First-principles data

Formula; Symmetry; System; Functional; Remark; Result; lab value
rock-salt holmium monoselenide; -; -; DFT-r2SCAN; 4f levels left out; calculated band gap Eg 0.00 eV; -
Au₂GeTe₂Se; Imm2; -; r²SCAN+rVV10, with independent particles; -; "k_film(365 nm) 1.73; film refractive index at 365 nm 2.82"; -
Bi₃Sb; R3m; -; r²SCAN+rVV10, at 300 K with vibrations; -; V(300 K) from r2SCAN with phonon contributions 34.70 Å^3/atom; -
Sc2AgSi2; P4/mbm; -; DFT-PBEsol; -; bulk modulus 109 GPa; -
chalcopyrite-type BeSiP₂; -; -; DFT-r2SCAN; -; V/N 16.7 Å^3/atom; -
3C-gallium phosphide; -; -; r²SCAN+rVV10; -; "BTE-calculated LTC along the a axis at 300 K using r2SCAN 106.58 W m-1 K-1; lattice contribution to the thermal conductivity along b at 300 K (Boltzmann transport, r2SCAN meta-GGA) 106.58 W m-1 K-1; lattice thermal conductivity along the c axis at 300 K (BTE, r2SCAN) 106.58 W m-1 K-1; MFP below which phonons contribute 50% of κ_lat at 300 K (r²SCAN, BTE) 721.3 nm; directionally averaged lattice thermal conductivity κl at 300 K for a monoisotopic composition (Peierls–Boltzmann equation, r2SCAN) 118.97 W m-1 K-1; four-phonon (4ph) share of scattering among the phonons responsible for heat transport at 300 K from the Peierls–Boltzmann equation in r2SCAN 15.9 %"; thermal conductivity = 0.77 W/(cm K) (300 K, n-type), thermal conductivity = 75 W/(m K) (300 K)
PbFCl-type zirconium oxysulfide; -; -; r²SCAN+rVV10; -; calculated band gap Eg 1.14 eV; -
Pb₂Ti₃O₈; Cmc2₁; -; DFT-r2SCAN; -; formation energy from the elements -2.65 eV per atom; -
LiBO₂ (lithium metaborate); I4̄2d; -; HSE06, of the electrons alone, at long wavelengths; -; "linear birefringence 0.017; optical refractive index 1.666"; -
chalcopyrite magnesium silicon arsenide; -; -; DFT-r2SCAN; -; "BTE-calculated LTC along the a axis at 300 K using r2SCAN 21.06 W m-1 K-1; lattice contribution to the thermal conductivity along b at 300 K (Boltzmann transport, r2SCAN meta-GGA) 21.06 W m-1 K-1; lattice thermal conductivity along the c axis at 300 K (BTE, r2SCAN) 21.37 W m-1 K-1; MFP below which phonons contribute 50% of κ_lat at 300 K (r²SCAN, BTE) 233.7 nm; directionally averaged lattice thermal conductivity κl at 300 K for a monoisotopic composition (Peierls–Boltzmann equation, r2SCAN) 21.40 W m-1 K-1; four-phonon (4ph) share of scattering among the phonons responsible for heat transport at 300 K from the Peierls–Boltzmann equation in r2SCAN 10.3 %"; -
BaCuScS3; Cmcm; (130) surface; DFT-r2SCAN; -; ionisation energy 4.03 eV; -
LuMnSi; Pnma; -; r²SCAN+rVV10; -; net magnetization 0.00 μ_B/atom; -
YAu₂; Imma; -; DFT-r2SCAN; -; net magnetization 0.00 μ_B/atom; -
CsCl-type YbPd; -; -; DFT-r2SCAN; the magnetic order is undecided; net magnetization 0.00 μ_B/atom; -
beta-iron(III) oxide; -; -; Boltzmann equation in r²SCAN+U; without scattering by spins; "ratio of κph along the most conductive direction to that along the least conductive (300 K, Boltzmann equation, r²SCAN+U) 1.00; lattice thermal conductivity along the least conductive direction at 300 K (BTE, r2SCAN+U) 10.28 W m-1 K-1; κl,avg at T = 300 K from r²SCAN+U 10.28 W m-1 K-1"; Fe2O3 (hematite, R-3c): thermal conductivity = 15 W/(m K) (296 K)
MgZr4O9; P4/n; -; DFT-HSE06; -; calculated band gap Eg 5.39 eV; -